With HSEsol+SOC, we obtain for NbAu2 (space group P6/mmm) a computed band gap of 0.00 eV.
With DFT (PBEsol), we obtain for a neutral Mn vacancy in Mn2FeInN (space group P4/mmm) (30-atom cell) (remark: doubtful: it relaxed to a cell whose proportions differ from the given one's by over 8%) a mean density of states in a window of roughly ±0.4 eV centred on EF of 0.892 states/eV per atom, a spin polarization near EF of -12.98 %, a total spin magnetic moment of the cell of 17.43 μB and a max. atomic spin moment ms of 1.659 μB.
With r2SCAN meta-GGA, we obtain for the (112̄0) facet of AlInO₃ (space group R3c, no. 161) (10.3-Å-thick slab) a computed direct gap Eg,dir of 2.443 eV.
Calculations on RhLa₄ (space group I4₁/amd, no. 141) with rev-vdW-DF2 yield a mean density of states in a window of roughly ±0.4 eV centred on EF of 1.179 states/eV per atom.
With DFT (PBEsol), we obtain for a Mn substitutional on Ag in SnHgAg₂Se₂Te₂ (space group C2, no. 5) (site fraction 1/8) a substitutional energy of 0.23 eV.
Calculations on NiZrHfGeSi (space group Cm, no. 8) with BEEF-vdW (remark: doubtful: it includes the strain energy of another functional's geometry) yield an E_form of -0.80 eV atom⁻¹.
With WC, we obtain for the (110) facet of GaZn₂Au (space group P4/mmm, no. 123) (12.3-Å-thick slab) a mean density of states in a window of roughly ±0.2 eV centred on EF of 0.262 states/eV per atom.
Calculations on the (100) surface of Rh2CoSb (space group I4/mmm) (5.9 Å film) with r2SCAN meta-GGA yield a mean density of states in a window of roughly ±0.2 eV centred on EF of 0.835 states/eV per atom, a spin polarization near EF of -15.02 % and a max. atomic spin moment ms of 2.130 μB.
Calculations on the (0001) facet of Ag₂Au₂Mg₃ (space group R3̄m, no. 166) (13.4-Å-thick slab) with DFT (PBEsol) (remark: doubtful) yield a WF of 3.90 eV.
Calculations on HfZrTaS6 (space group P312) with HISS yield a mean density of states in a window of roughly ±0.4 eV centred on EF of 0.330 states/eV per atom.
With HSE03, we obtain for VCsCl₆ (space group C2/m, no. 12) (remark: doubtful) a hole effective mass (harmonic mean over directions) of 3.180 m₀.
With HSE06 hybrid DFT, we obtain for the (101̄0) facet of Rh₂La (space group P6₃/mmc, no. 194) (4.6-Å-thick slab) a WF of 2.52 eV.
With r2SCAN meta-GGA, we obtain for a Cd substitutional on Al (site 2 of 3) in Al₃Ga₃ScN₇ (space group Cm, no. 8) (site fraction 1/9) a computed largest energy gap near the Fermi level of 2.547 eV and a computed energy gap between occupied and unoccupied states of 0.194 eV.
Calculations on an ultrathin sheet of Pt₃SSe₂Te₃ (space group Cm, no. 8) (number of layers: 2) with r2SCAN+rVV10 yield a mean NN distance of 2.557 Å, a thickness t measured between outermost atomic centres of 8.045 Å and an average spacing between adjacent layers of 5.227 Å.
Calculations on the (112̄0) facet of TiTa₃C₄ (space group R3̄m, no. 166) (4.7-Å-thick slab) with r2SCAN meta-GGA yield a γ_surf of 3.78 J m-2.
Calculations on GaInSe₃ (space group P2₁/m, no. 11) with rVV10 yield an a of 6.959 Å, a b of 3.967 Å and a cell length c of 10.65 Å.
With HSE06 hybrid DFT, we obtain for AgSc₅Se₄S₄ (space group Imm2, no. 44) an atomic volume of 23.6 Å³/atom.
With r2SCAN+D3(BJ)-ATM, we obtain for a neutral missing Se atom in AgPd₇Se₂ (space group I4/mmm, no. 139) (supercell size: 30 atoms, reference: pure elements) (remark: doubtful: it includes the strain energy of another functional's geometry) a formation energy E_f of 1.80 eV.
With PBEsol+DMFT, we obtain for FeMoCr₂Ta₂ (space group C2/m, no. 12) a largest lasting magnetic moment of any d shell in the paramagnetic regime of 0.745 μB, a largest instantaneous d-shell moment m_inst of 1.990 μB and a m*/m_band of 1.410.
With SevenNet-l3i5 (machine-learned potential), we obtain for the (001) facet of Zn₂Pt₂Ti (space group C2/m, no. 12) (13.3-Å-thick slab) a γ_surf of 1.30 J m-2.
Calculations on a Sb substitutional on Mn in CsCl-type PdMn (site fraction 1/16) with optPBE-vdW yield a mean density of states in a window of roughly ±0.4 eV centred on EF of 0.630 states/eV per atom, a spin polarization near EF of -2.11 %, a total spin magnetic moment of the cell of 3.484 μB and a max. atomic spin moment ms of 3.806 μB.
Calculations on the (010) surface of La6BiSe5 (space group C2/m) (6.5 Å film) with DFT-LDA yield a WF of 2.74 eV.
With HISS, we obtain for a Zn substitutional on Ga (next to 1 In, 1 S and 2 Se) in a sheet of GaIn₃Se₃S (site fraction 1/4) an IP of 6.52 eV.
Calculations on a S substitutional on I in Rb₃OI (space group Pm3̄m, no. 221) (site fraction 1/8) with DFT (PBEsol) yield a computed largest energy gap near the Fermi level of 0.900 eV and a computed energy gap between occupied and unoccupied states of 0.000 eV.